{"compound": "Bi4PdRhBa2", "space_group": "Amm2", "method": "r2SCAN+rVV10", "mean Ba Bader volume [Å^3]": 28.8, "mean Rh Bader volume [Å^3]": 23.3, "mean Pd Bader volume [Å^3]": 23.6, "mean Bi Bader volume [Å^3]": 33.9}
{"compound": "MgK6H8", "space_group": "Fm-3m", "method": "r2SCAN with spin–orbit coupling", "valence-band spin splitting Δv [meV]": 0.00, "VB spin-splitting coefficient α [eV Å]": 0.00, "spin splitting of the conduction band [meV]": 0.00, "conduction-band spin-splitting coefficient α [eV Å]": 0.00}